Crystal, Space group, Case, Method, Remark, Result
ZrCl4 adsorbed on bare Ru(10-10), -, "coverage 1.09 per nm², intact", r2SCAN+rVV10, -, sum of the net atomic Bader charges over the adsorbate -0.40 e; ΔΦ 0.10 eV
amine-functionalized monoclinic HfO2(001) bearing 3.8 bridging NH2 and 3.8 bridging OH groups per square nanometer, -, "C atom (in C4F5; bonded to 2 C, and to O of the surface) of reacted hexafluorobutadiene (split into C4F5 (on O) and F (on Hf)), adsorption density 0.95 nm⁻²", r2SCAN on r2SCAN+rVV10 geometries, "the surface is metastable, as it has a lower form; other products may be lower", "ground-state Bader charge of C 0.86 e; final-state Bader charge of C, including the core-hole charge -0.55 e; number of electrons gained by the adsorbate on core-hole formation from Bader analysis, which overestimates the charge transfer 0.66"
gas-phase dissociative electron attachment e⁻ + La(NHMe)3 → La(NHMe)2 + NHMe⁻, -, -, ωB97M-V//ωB97X-D3(BJ), not checked against measurements, thermodynamic threshold energy at 0 K 3.36 eV
amorphous Ga-Zn oxide (Ga:Zn = 5:1), -, "Ga atom (bonded to 4 O; 3.82 Å from the defect) at an O vacancy (charge +2; the missing O was bonded to 2 Ga and 1 Zn; nearest metals Ga at 2.0 Å, Ga at 2.1 Å, Zn at 2.5 Å, Ga at 3.6 Å and Zn at 3.7 Å)", r2SCAN meta-GGA, such values missed their lab check; a learned potential made the glass, ⁷¹Ga quadrupolar coupling constant C_Q -28.5 MHz; quadrupolar asymmetry 0.44
amorphous HfO2 on an amorphous SiO2 substrate, -, O atom (bonded to 2 Si at 1.71 to 1.72 Å and 1 Hf at 2.32 Å; 6.2 Å from the defect's centre; 1.4 Å into the amorphous SiO2 from the interface) at interstitial H (charge +1; 1.3 Å into the amorphous HfO2 from the interface) in a stack, PBEsol ΔSCF on HSE06 geometries, atoms' shifts narrowly missed their lab check; one small model of the interface; includes a wider rearrangement of the stack; includes this model's interface dipole, "O 1s binding energy shift relative to the average inside the defect-free amorphous HfO2 2.30 eV; O 1s binding energy shift due to initial-state effects, relative to the line averaged over the interior of the amorphous HfO2 before the defect is introduced 1.42 eV; total minus initial-state O 1s BE shift, both measured from the mean line inside the amorphous HfO2 with the defect absent 0.88 eV"
"MoSi2(110) surface step CH3C(CH2)CH3(a) → CH3C(CH)CH3(a) + H(a) (tetragonal phase, Mo/Si-terminated)", -, -, harmonic transition-state theory on r2SCAN+rVV10//rev-vdW-DF2, the same calculation in rev-vdW-DF2 missed its lab check on barriers, "log₁₀ of the forward rate constant k_f (s⁻¹) at 200 °C 7.3; log₁₀ of the forward rate constant k_f (s⁻¹) at 300 °C 8.4; log₁₀ of the forward rate constant k_f (s⁻¹) at 400 °C 9.2; log10 of the reverse rate constant in s⁻¹ at 300 °C, per site at unit coverages 9.0; common logarithm of the reaction probability per molecule striking the surface from the gas at 300 °C 0.0"
bare (111)-oriented iridium surface, -, "W atom (bonded to 5 Cl, and to 3 Ir of the surface) of intact adsorbed WCl5, adsorption density 0.98 nm⁻²", r2SCAN ΔSCF on r2SCAN+rVV10 geometries, not checked against measurements; about the mean of a spin-split line; less sure for a transition metal in a compound, "W 4f7/2 BE shift from W with 6 bonded F neighbors in WF6 vapor (WF of the adsorbate-free surface added) -7.87 eV; initial-state W 4f7/2 binding energy shift (vs. W bound to 6 F in gaseous WF6, work function of the adsorbate-free surface added) -3.63 eV; final-state (FS) term of the W 4f7/2 CLS (ref. W bound to 6 F in WF6 gas, adsorbate-free surface WF added) -4.24 eV"
amorphous In-Ga-Zn-O (In:Ga:Zn = 2:3:1), -, "Ga atom (bonded to 6 O; 3.29 Å from the defect) at an O vacancy (charge +2; the missing O was bonded to 2 In and 2 Zn; nearest metals In at 1.8 Å, Zn at 2.0 Å, Zn at 2.3 Å, In at 3.0 Å and Ga at 3.3 Å)", r2SCAN meta-GGA, such values missed their lab check; a learned potential made the glass, ⁷¹Ga quadrupolar coupling constant C_Q -7.7 MHz; quadrupolar asymmetry 0.69
hydroxylated (101) face of α-cristobalite SiO2 with 4.9 OH nm⁻² present as single silanols, -, "band of the bend of OH bonded to Si (mixed with the Si-O stretch of OH bonded to Si; motion of the slab's own bonds; the higher in wavenumber of 2 such; 2 modes per cell) at the reacting site after the step O-SiMe3* + MoO2Cl2 → O-MoO2Cl* + SiMe3Cl (earlier: SiMe3(NMe2) binds at O-H and loses NMe2 as HNMe2), supercell cross-section 1.6 nm²", r2SCAN+rVV10, such values missed their lab check in r2SCAN+rVV10; the product may have lower forms, ω_harm (intensity-weighted mean) 986 cm^-1
MoOCl4 on Mo(110) with 14.3 preadsorbed Al atoms per nm², -, cell cross-section 1.12 nm^2, optB88-vdW//rev-vdW-DF2, the same calculation in rev-vdW-DF2 missed its lab check on clean surfaces; it may split as it lands, "surface binding energy of the adsorbate, E_b (negative if bound) -4.30 eV"
Rh(111) with no preadsorbed species, -, "band of the antisymmetric deformation of CH3 bonded to two Rh (the lower in wavenumber of 2 such; one mode per cell) at the reacting site before the step Me* + H* → CH4 (earlier: CH4 dissociates at a bond to H), supercell cross-section 1.0 nm²", rev-vdW-DF2, such values missed their lab check in r2SCAN+rVV10, harmonic frequency 1218 cm^-1
B_i in amorphous TaC, -, "relaxed from the largest voids, site-averaged", r2SCAN meta-GGA, not checked against measurements; a learned potential made the glass; the glass settled further at some sites, solution energy relative to bulk B 0.24 eV
the gas-phase addition Mo((CH3)3CN)2(N(CH3)2)2 + N2H4 → Mo((CH3)3CNH)((CH3)3CN)(N(CH3)2)2(NH2NH), -, -, PBE0-D3(BJ)//ωB97X-D3(BJ), not checked against measurements, H(TS) − H(separated reactants) at 298 K on the singlet (S = 0) surface 88.9 kJ mol⁻¹
gaseous WO2(OtBu)2, -, name: bis(tert-butoxo)dioxotungsten, G0W0@ωB97X-D3(BJ)//ωB97X-D3(BJ), not checked against measurements, "BE of occupied level 25 (levels counted from the highest, degeneracies grouped) 30.9 eV"
reaction Ni(dmap)2* → Ni(CH3N(CH3)CH2C(CH3)O)(dmap)* + H* on Al/Ni-terminated NiAl(110) precovered with 4.9 Al(CH3) per nm², -, "1.64 nm² cell, dmap: 1-dimethylamino-2-propoxide", RPBE//rev-vdW-DF2, "the layer rearranges into a higher form than its reference, and a lower one may exist; an adsorbed state may be short-lived; the barrier may be too high, as the path starts above the reactants' lowest state; the reactant is unbound in this method, so this means little; the top lies below the separated reactants or products", E_a from the adsorbed reactant 0.94 eV
a-InGaZnO4 with interstitial F, -, -, DD-PBE0, a learned potential made the glass; not checked against measurements; a lower hop is often missed; one hop doesn't show how mobile it is, "σ(E_m,min) over sites, F single hop, q = -1 0.38 eV"
O_N near the Si3N4/GaN polar-face interfaces, -, "1.4 Å deep in GaN, interface 1, Ga-face (0001) GaN/Si3N4", HISS, one site in one model; one charge is only metastable; the same calculation in HSE06 missed its lab check, (+1/-1) charge transition level above the VBM of GaN 4.22 eV
hexagonal AlSc2, P63/mmc, "site-exchange disorder, long-range order parameter S = 0.76, with 1 fully ordered and 0 fully disordered", LDA on PBEsol geometries, -, N(E_F) 1.2 states/(eV atom); energy per atom relative to the perfect crystal 0.071 eV atom⁻¹
surface reaction TaNI3(ads) → TaI3(ads) + N(ads) on ε-TaN(10-11) with N termination, -, -, optB88-vdW//rev-vdW-DF2, this method puts whole depositions too far uphill, Δ_rE for separately adsorbed species 0.63 eV
uncoated TiN(100) substrate, -, "ordered monolayer of the phosphonic acid C6H6F9O3P (R-PO(OH)2 → RPO3H* + ½ H2, R = 1H,1H,2H,2H-perfluorohexyl), 2-molecule cell, 3.2 molecules/nm²", rev-vdW-DF2, not checked against measurements, "average reaction energy per adsorbate (uncoated surface and gas as reference, negative = favourable) -3.42 eV; areal reaction energy ΔE/A (uncoated surface and gas as reference, ΔE < 0 favorable) -10.9 eV/nm²; φ (uncoated substrate) 3.19 eV"
hexagonal lanthanum oxide, P-3m1, "Ge(La) defect, charge 0, spin 1/2, about C3v symmetry, nucleus: La with 7 O at 2.38 to 2.76 Å, 5.22 Å from the atom with the most spin, mean of 3 alike", HSE06 hybrid DFT, this charge is never the stable one, Voronoi spin population of the atom 0.000 electrons
interstitial O near the a-HfO2/a-InGa3Zn2O8 interface, -, "d = 0.7 Å from interface 1 into a-HfO2, bonding: 2 O (q = +2), 2 Hf + 2 Zn (q = -2)", HSE06 hybrid DFT, one site in one model, "total spin magnetization in charge state +2 0.00 Bohr magnetons; d(O–O), shortest bond of the O atom, q = +2 1.402 Å; atomic charge of O in the intrinsic atomic orbital basis, charge state +2 -0.01 e"
aqueous [Zn(C6H12NO4)(H2O)2]⁺, -, "distorted octahedral, singlet, ligand bound by 2 alcohol OH, 1 amine N and 1 carboxyl O, protonated at coordinated alcohol O ×2; ligand, in any protonation state: bicinate", ωB97M-V/SMD//B3LYP-D4 with no outer waters, -, intrinsic atomic orbital partial charge on zinc 1.55 e; intrinsic atomic orbital charge on the bicinate ligand -0.69 e; average IAO charge per water ligand 0.07 e; intrinsic atomic orbital (IAO) charge of the most positive hydrogen 0.438 e
w-aluminum nitride, -, "(Si(Al)–Zn(Al)) defect complex, charge 0, atom: Si with 4 N at 1.73 to 1.79 Å, part of the defect", PBEsol ΔSCF on r2SCAN geometries, such values missed their lab check; the frozen core may make Si's shifts 10 to 20% too large, Si 2p BE shift referenced to the silicon-on-aluminum defect with charge +1 -0.62 eV
amorphous Ga2O3, -, "Ga atom (bonded to 6 O; 3.93 Å from the defect) at an O vacancy (charge 0; the missing O was bonded to 3 Ga; nearest metals Ga at 1.6 Å, Ga at 1.8 Å, Ga at 2.1 Å, Ga at 3.1 Å and Ga at 3.3 Å)", r2SCAN meta-GGA, such values missed their lab check; a learned potential made the glass, ⁷¹Ga quadrupolar coupling constant C_Q 11.2 MHz; quadrupolar asymmetry 0.54
silicon-rich amorphous SiN:H network in which H makes up 13% of the atoms (Si52N56H16 cell), -, "reaction Si-H + HBr → Si-Br + H2 of one molecule with one Si-H bond, for one typical Si–H bond of length 1.49 Å, with Si bound to 2 H and 2 N and the departing H bound to 1 Si", PBE0-D3(BJ) on r2SCAN+rVV10 geometries, not checked against measurements; the glass is a bond-switching model, energy of the pre-reaction complex relative to the gas-phase molecule and the bare glass 0.81 eV
the gas-phase dissociative electron attachment e⁻ + SeMe(OSiMe3) → Se(OSiMe3) + CH3⁻, -, -, PBE0-D3(BJ)//ωB97X-D3(BJ), not checked against measurements, thermodynamic threshold energy at 0 K 2.61 eV
initially clean Cu(111) with 6.1 F atoms added per nm², -, "recoil ejection of Cu from the surface, surface-normal outward recoil, E_r = 5.739 eV, Cu with 9 Cu-Cu / 1 Cu-F bonds to the surface, 1.44 Å below the topmost atom, lateral cell 0.66 nm², 0 K, one trajectory", r2SCAN molecular dynamics, "may be off, as the trajectory didn't conserve energy well", displacement of Cu along the outward surface normal after 123.64 fs 3.56 Å; displacement of Cu along the outward surface normal after 149.79 fs 4.02 Å; displacement of Cu along the outward surface normal after 185.75 fs 4.50 Å
hydroxylated m-ZrO2(-111) at a bridging OH coverage of 4.5 nm⁻², -, "C atom (bonded to H, 2 C and Mg; one of 5 alike) of intact adsorbed MgCp2, adsorption density 0.75 nm⁻²", r2SCAN on r2SCAN+rVV10 geometries, "partly dissociated, with a bond stretched by over 18%; a bond of the surface opens", "ground-state Bader charge of C -0.28 e; final-state Bader charge of C, including the core-hole charge -1.34 e; number of electrons gained by the adsorbate on core-hole formation from Bader analysis, which overestimates the charge transfer 0.15; spread of initial-state C 1s binding-energy shifts over like sites (maximum minus minimum) 0.11 eV"
"SiC (4H polytype, (0001) surface, each top Si singly H-terminated)", -, "etch step (*C)3SiH + Cl(g) → (*C)3Si• + HCl(g) (Cl• taking H), supercell cross-section 0.98 nm²", rev-vdW-DF2//r2SCAN+rVV10, not checked against measurements; on the hexagonally stacked one of this polytype's two terraces; without the halogen atom's spin-orbit coupling, reaction energy ΔE_r (free reactants → free products) -0.69 eV
tetragonal ZnMgSe2, P-4m2, "O(Se) defect, atomically ordered alloy", DD-RSH-CAM, a charge may not be stable, transition level (0/2+) above E_v 0.17 eV; transition level (0/2+) below E_c 3.58 eV
rutile GeO2, P42/mnm, "vacancy of O next to a vacancy of O, charge +1, spin 1/2, about C2h symmetry, nucleus: O with 3 Ge at 1.86 to 1.87 Å, 1.86 Å from the atom with the most spin, mean of 2 alike", PBEsol on HSE06 geometries, -, isotropic hyperfine parameter a for ¹⁷O -40.6 MHz; ¹⁷O dipolar hyperfine coupling T (A∥ = a_iso + 2T) -6.23 MHz; quadrupolar coupling constant χ of oxygen-17 7.61 MHz; Voronoi spin population of the atom 0.041 electrons